4H-SiC [P6_3mc], Mg–B complex (Mg_Si–B_C), cubic-like C and Si lattice sites, q = -1: m_tot = 0 μ_B, q = -2: m_tot = 1 μ_B, metastable geometry used for q = -1 | HISS (remark: such barriers missed their lab check, and real ones can be far lower) | E_b,n (classical, CC diagram, q = -1 before capture): 0.61 eV | E_b (Marcus), electron capture, q = -1: 0.63 eV | classical barrier for hole capture at charge state -2 (configuration-coordinate diagram): 2.42 eV | non-radiative hole-capture barrier by Marcus theory, starting from charge state -2: 1.30 eV
sinoite (Si2N2O), substitutional Mn impurity at the Si site, net magnetization 4 μB (q = -1), 5 μB (q = -2) | r2SCAN + one-dimensional multiphonon theory with HSE06 coupling (remark: such values missed their lab check badly, and real capture can be far faster) | direct multiphonon electron capture cross-section at room temperature, charge state -1: 2.4e-21 cm²
aqueous conversion of [Ni(C10H13N2O8)]⁻ (distorted octahedral, triplet, ligand bound by 2 amine N and 4 carboxyl O, protonated at carboxyl O) to [Ni(C10H13N2O8)(H2O)]⁻ (octahedral, triplet, ligand bound by 2 amine N and 3 carboxyl O, protonated at carboxyl O), balanced by liquid water; ligand, in any protonation state: ethylenediaminetetraacetate | r2SCAN-D4/SMD//B3LYP-D4 with no outer waters (remark: not checked against measurements) | standard-state Gibbs free energy change (25 °C): 3.0 kJ/mol
wurtzite AlN [P6_3mc], N–Ga complex (N_i–Ga_Al), most stable geometry for each charge state | r²SCAN (remark: one charge would lose its carrier to a band; not checked against measurements) | charge-state transition level (2+/3+) referenced to the VBM: -0.35 eV | pressure coefficient of the (+3/+2) transition level relative to the valence band maximum: -13 meV/GPa | d(E_C − E_T)/dp, +3/+2 level: 56 meV/GPa
amorphous 1:2:1 indium-gallium-zinc oxide, Ga atom (bonded to 4 O; 3.33 Å from the defect) at an O vacancy holding one H (charge -1; as H on metal; the missing O was bonded to 1 In and 2 Ga; nearest metals Ga at 1.9 Å, In at 2.0 Å, Ga at 2.5 Å, Zn at 2.7 Å and In at 3.1 Å) | r²SCAN (remark: not checked against measurements; a learned potential made the glass; metals trap two of the electrons, and in HSE06 such forms are almost never as stable as charge +1; includes a lasting rearrangement of the glass; without the cell's charged background, about 0.2 eV higher per unit of positive charge; with the core hole its sign may differ) | initial-state contribution to the Ga 1s binding energy shift from the average over Ga atoms in the defect-free film: 0.06 eV | change in the atom's initial-state Ga 1s binding energy on introducing the defect: 0.06 eV
amorphous In-Ga-Zn oxide (In:Ga:Zn = 10:1:1), O atom (neighbours In at 2.02 Å (which has 5 O), In at 2.08 Å (5 O), In at 2.12 Å (6 O)), defect-free, quenched sample 7 | LAK ΔSCF on r2SCAN geometries (remark: not checked against measurements; a learned potential made the glass) | ΔBE(O 1s) relative to the O mean in the defect-free film: -0.61 eV
the aqueous cleavage of the Zr-N bond of Zr(OH)3-NHZr(OH)3 (a cluster model of the oxidised surface of a nitride of Zr) by HCl, 3 further explicit waters, etchant at 1 mol/L, its parts already together, a path on which the metal first binds the new group | r2SCAN-D4/SMD//B3LYP-D4 (remark: this method missed its lab check; includes the metal's uptake of water; the metal may hold too few waters; forms with a further bridge, which can be much lower, were left out) | G(TS2) − G(separated reactants) for the Zr–N bond-breaking step at 25 °C: -128.5 kJ/mol
adsorbate-free Si(001)-(2 × 1), reaction GeH3C4H9(g) → GeH2C4H9* + H* (dissociative adsorption) at neighbouring atoms of two dimers in one row (bare Si and bare Si), in-plane supercell area of 2.36 nm² | HSE06-D3(BJ)//r2SCAN+rVV10 (remark: not checked against measurements; a state with two lone dangling bonds may have a lower, spin-polarized form) | reaction energy relative to the separated reactants: -2.52 eV
dissociation of adsorbed RhCl(CO)2 into adsorbed Rh(CO)2 and Cl on CO-precovered Rh(211) (7.5 CO per nm²), in-plane cell area 1.07 nm² | harmonic transition-state theory on rev-vdW-DF2 (remark: this method missed its lab check on clean surfaces' barriers; may be too fast, as any rise to the separated fragments isn't counted) | log10(k_f/s⁻¹) at 200 °C: 6.2 | log10(k_f/s⁻¹) at 300 °C: 7.4 | log10(k_f/s⁻¹) at 400 °C: 8.2
hydroxyl-terminated monoclinic HfO2 (-111) (terminal OH: 2.3 nm⁻², bridging OH: 2.3 nm⁻², H2O: 2.3 nm⁻²), surface Hf atom (bonded to 6 O; 2.3 Å below the adsorbate-free surface's top heavy atom) beside intact adsorbed Hf(NMe2)4, adsorbed at a surface density of 0.76 × 10¹⁴ per cm² | PBEsol ΔSCF on r2SCAN+rVV10 geometries (remark: its lab check passed, but had no case like this; at best metastable, as a reacted form is lower; a bond of the surface opens; less sure for a transition metal in a compound) | XPS chemical shift of Hf 4f7/2 from the substrate component: 0.05 eV
clean Mo(110) surface, C atom (bonded to 3 H and C; one of 8 alike) of intact adsorbed Ta(NtBu)(NEt2)3, adsorbed at a surface density of 0.65 × 10¹⁴ per cm² | r2SCAN ΔSCF on r2SCAN+rVV10 geometries (remark: not checked against measurements; the hole is probably overscreened in this small cell; a charge-transfer final state, so the main line may lie higher) | core-level C 1s binding-energy shift (relative to C bonded to 3 H and C in gaseous Ta(NtBu)(NEt2)3, a weighted mean over 9 such atoms, after adding the adsorbate-free surface's work function): 0.09 eV | final-state (screening) part of the C 1s shift (relative to C bonded to 3 H and C in gaseous Ta(NtBu)(NEt2)3, a weighted mean over 9 such atoms, after adding the adsorbate-free surface's work function): -1.68 eV
NH3-aided aqueous reaction of water with the SiGe model cluster GeH2(OH)-SiH3 that breaks the Ge–Si bond, 3 extra explicit H2O, [etchant] = 1 M, direct route, no adduct | ωB97M-V/SMD//B3LYP-D4 (remark: this method missed its lab check; ωB97M-V's barriers for Ge and SiGe are far above those from measured etch rates) | Gibbs free energy barrier at 25 °C (largest rise from the reactants or any preceding minimum): 125.4 kJ/mol | log₁₀(k_TST/s⁻¹) per bond (25 °C, [etchant] = 1 M): -9.2 | per-bond log_10(k_TST/L mol⁻¹ s⁻¹) at 25 °C in the dilute limit: -9.2
elementary step Mo(NH3)Cl5* → Mo(NH2)Cl5* + H* on β-Mo2N(001) (Mo/N termination) | rev-vdW-DF2 (remark: this method puts whole depositions too far uphill) | reaction energy for separately adsorbed reactants and products: 0.12 eV
amorphous In-Ga oxide (In:Ga = 1:2), In atom (bonded to 5 O; 2.63 Å from the defect) at interstitial H (charge -1; as a hydroxyl; nearest metals Ga at 2.4 Å, Ga at 2.4 Å, Ga at 2.5 Å, In at 2.6 Å and Ga at 3.1 Å) | HSE06 on r2SCAN geometries (remark: such values missed their lab check, which had only other elements; a learned potential made the glass; metals trap two of the electrons, and in HSE06 such forms are almost never as stable as charge +1; includes a lasting rearrangement of the glass) | ¹¹⁵In quadrupolar coupling constant C_Q: 80 MHz
HfSSe over HfSe2 (S, Hf and Se planes from the bottom up) under AbC AbC-to-AbC BcA sliding, site order bottom to top, uppercase = anion, coherently strained layers | r2SCAN+rVV10 (remark: not checked against measurements) | a-axis lattice constant: 3.716 Å | isotropic in-plane strain imposed on the HfSe2 layer: -0.85 % | in-plane strain of the HfSSe layer (S-Hf-Se from the bottom), biaxial: 0.81 % | magnitude of the electrostatic potential step across a lone HfSSe layer on this lattice: 0.069 V | shift in the vacuum electrostatic potential step, Δ(V_above − V_below): -48.9 mV | switchable 2D polarisation (half the magnitude of the change in vertical dipole per unit area): 0.217 pC/m
amorphous In-Ga-Zn oxide (In:Ga:Zn = 1:1:2), O vacancy holding one H (charge 0; as H on metal; the missing O was bonded to 2 Ga and 1 Zn; nearest metals Ga at 1.5 Å, Zn at 2.0 Å, In at 3.0 Å, Zn at 3.2 Å and Zn at 3.3 Å) | HSE06 on r2SCAN geometries (remark: not checked against measurements; a learned potential made the glass; this form is never the stable one in HSE06) | standard deviation of the full EPR spectrum due to In, Ga and H hyperfine splittings: 137.1 mT | second-moment width √M_2 of the full In, Ga and H ESR hyperfine envelope omitting the nucleus with the largest share of M_2: 10.6 mT | PR_spin (fraction of cell, ≈160 atoms): 0.024
α-cristobalite SiO2(101) slab bearing 4.9 single silanols (≡Si-OH) per square nanometer of surface, band of the O-H stretch of OH bonded to Si (one mode per cell) at the reacting site after the step O-H* + SiMe3(OMe) → O-SiMe2(OMe)* + CH4, in-plane cell area of 1.6 nm² | r2SCAN+rVV10 (remark: not checked against measurements; the product may have lower forms) | per-cell infrared absorption intensity for light polarized normal to the surface: 2.5 km/mol
NH2/NH-terminated β-Si3N4(0001) (6.0 NH2 nm⁻², 6.0 NH nm⁻²), band of the Si-N stretch of NH2 bonded to Si (mixed with the motion of the slab's own bonds; rock of NH2 bonded to Si; 8 modes per cell) at the reacting site after the step N-H* + MoCl5 → N-MoCl4* + HCl, in-plane cell area of 1.5 nm² | rev-vdW-DF2 (remark: such values missed their lab check in r2SCAN+rVV10; other bonds also changed, which the equation doesn't show; the product may have lower forms) | ω_harm (intensity-weighted mean): 859 cm^-1
α-Al2O3 [R-3c], vacancy–Ge complex (Vac_O–Ge_Al), net magnetization 1 μB (q = -2), 0 μB (q = -3) | r²SCAN (remark: the same atoms are lower as another defect; a lower electronic state was found; such values missed their lab check) | E(q = -2, R_eq of q = -3) − E(q = -2, R_eq of q = -2): 1.26 eV | electron–phonon coupling strength (Huang–Rhys factor) in charge state -2, from the geometry of charge state -3: 26 | accepting-mode phonon energy ħΩ for charge state -2, along the -2/-3 configuration coordinate: 39 meV | E(q = -3, R_eq of q = -2) − E(q = -3, R_eq of q = -3): 1.31 eV | electron–phonon coupling strength (Huang–Rhys factor) in charge state -3, from the geometry of charge state -2: 27 | accepting-mode phonon energy ħΩ for charge state -3, along the -2/-3 configuration coordinate: 39 meV
breaking of the Si-N bond by HF2⁻(aq) in SiN_x modeled as the cluster Si(OH)3-NHSiH3, 6 extra explicit H2O, [etchant] = 1 M, associative pathway | ωB97M-V/SMD//B3LYP-D4 (remark: this method missed its lab check; the change with temperature is unreliable; ωB97M-V's Si-N barriers are far below those from measured etch rates) | Gibbs free energy barrier at 80 °C (largest rise from the reactants or any preceding minimum): 65.6 kJ/mol | log₁₀(k_TST/s⁻¹) per bond (80 °C, [etchant] = 1 M): 3.2
amorphous InGaZnO4 surface carrying 6.9 × 10¹⁴ OH/cm², band of the bend of OH bonded to Al and In (the higher in wavenumber of 2 such; one mode per cell) at the reacting site after the step O-AlCl2* + H2O → O-AlCl(OH)* + HCl (earlier: AlCl3 monomer binds at O-H and loses Cl as HCl), in-plane cell area of 1.2 nm² | rev-vdW-DF2 (remark: such values missed their lab check in r2SCAN+rVV10; one small patch, and a learned potential made the glass; the product may have lower forms) | harmonic frequency ω: 1119 cm^-1
GaAs [F-43m], O_i at the core of the undissociated screw dislocation, Burgers vector 1/2⟨110⟩, line along ⟨110⟩, core structure: glide set, reconstructed with a double period, one defect per 16.0 Å of line | HSE06 on r2SCAN geometries (remark: not checked against measurements) | thermodynamically stable defect charge state at the core, midgap Fermi level: 0.00 e | lowest-formation-energy charge state in the bulk crystal, E_F at midgap: 0.00 e | 0/-2 charge-state transition energy in the bulk crystal, away from the dislocation, referenced to the bulk valence band edge: 1.26 eV
CaF2 [Fm-3m], La on Ca's site next to Na on Ca's site, in its lowest form at each charge | HSE (remark: not checked against measurements) | defect relaxation volume for q = 0: 11.1 Å^3 | min. slope of formation energy vs. (001) biaxial tensile strain across orientational variants of the defect, charge 0: -88 meV/% | upper bound over defect orientations of the formation energy change per unit tensile biaxial strain in the (001) plane, defect charge 0: -80 meV/% | lowest slope of formation energy vs. tensile strain among defect orientations, uniaxial stress along [110], charge 0: -23 meV/% | strain derivative of the defect formation energy for uniaxial stress along [110] (tensile strain positive), charge state 0, maximum over defect orientations: -19 meV/%
a-In-Zn-O (cation ratio In:Zn = 1:2), O atom (bonded to 1 In and 3 Zn; to 1 In and 4 Zn without the defect; 2.95 Å from the defect) at interstitial H (charge -1; as a hydroxyl; nearest metals Zn at 2.7 Å, In at 2.7 Å, Zn at 2.8 Å, Zn at 3.1 Å and Zn at 3.1 Å) | r²SCAN (remark: such values missed their lab check; a learned potential made the glass; it may ionize in a larger cell; metals trap two of the electrons, and in HSE06 such forms are almost never as stable as charge +1; includes a lasting rearrangement of the glass) | ¹⁷O quadrupolar coupling constant C_Q: 3.44 MHz | asymmetry parameter of the nuclear quadrupole interaction: 0.45